Calculated properties

compound, system, functional, remark, C_Q(¹⁷O) [MHz]
amorphous Ga2O3, "O atom (bonded to 3 Ga; 1.56 Å from the defect) at an O vacancy holding two H (charge +2; as one H on metal and a hydroxyl; the missing O was bonded to 4 Ga; nearest metals Ga at 1.8 Å, Ga at 2.1 Å, Ga at 2.2 Å, Ga at 2.4 Å and Ga at 3.3 Å)", LAK on r2SCAN geometries, such values missed their lab check; a learned potential made the glass, 4.20